compound	space group	theory	remark	result
Pnma Ni2Ge(101) on C2 BaTi2O5(10-1)	-	r²SCAN+rVV10	-	shortest distance across 1.84 Å; interface dipole 1.36 eV
Mo-ended tungsten carbide-structured MoC(0001)–W(110) interface	-	r²SCAN+rVV10	-	work of separation 6.19 J/m²; work of adhesion (at most twice the metal's surface energy) 6.19 J/m²; contact angle 54.4 degrees; spacing 2.33 Å
P63/mmc Ru(10-10) on Pnma TiB(001)	-	r²SCAN+rVV10	-	work of separation 5.30 J/m²; shortest distance across 2.12 Å; contact potential 1.25 eV
Ti2AlC(0001) [P6_3/mmc] on CaF2(111) [Fm-3m]	-	r²SCAN+rVV10	this method failed a lab check: work of separation	work of separation 0.994 J/m²
ZnTe(111)B [F-43m]/Li2O(111) [Fm-3m] heterostructure	-	r²SCAN+rVV10 with HSE06 band edges	-	valence offset (film less substrate) 1.23 eV; conduction offset (film less substrate) -3.40 eV
CaSnO3(001) [Pnma]/Si3N4(10-10) [P6_3/m] heterostructure	-	r²SCAN+rVV10 with HSE06 band edges	-	valence offset (film less substrate) -2.03 eV; conduction offset (film less substrate) -3.61 eV
HfO2(100) (polar orthorhombic hafnia type)–Sb(0001) interface	-	r²SCAN+rVV10	-	spacing 2.36 Å
AlP(110) [F-43m] on LiH(100) [Fm-3m]	-	r²SCAN+rVV10	-	work of separation 0.771 J/m²; shortest distance across 1.69 Å; interface dipole 2.15 eV
GaAl2N3	Cm	r²SCAN+rVV10	-	formation energy -1.35 eV/atom
InAs(110) [F-43m]/Dy2O3(110) [Ia-3] heterostructure	-	r²SCAN+rVV10 with HSE06 band edges	4f levels left out	valence offset (film less substrate) 2.41 eV; conduction offset (film less substrate) -2.80 eV
Ti3Ge(110) [I-4] on Pd2Si(11-21) [P-62m]	-	r²SCAN+rVV10	-	work of separation 3.10 J/m²; shortest distance across 2.51 Å; contact potential -1.51 eV
Ba3P4(010) [Fdd2]/Sr2NBr(0001) [R-3m] heterostructure, lattice match 2	-	r²SCAN+rVV10 with HSE06 band edges	-	valence offset (film less substrate) 1.64 eV; conduction offset (film less substrate) -0.169 eV